First-principles data

4H-carborundum (P63mc, No. 186), B at an interstitial site, 4H polytype, charge +1, no free-carrier scattering, 1e20 defects/cm³, averaged over directions | PBEsol (partly with r2SCAN force constants) + T-matrix and Boltzmann transport (remark: the same calculation in r2SCAN missed its lab check on dopants that give free carriers; the defect's scattering is probably a little low; from a small supercell, whose images affect the defect strongly) | lattice thermal conductivity at 200 K 506 W/(m K) | lattice thermal conductivity at 400 K 184 W/(m K) | lattice thermal conductivity at 600 K 117 W/(m K)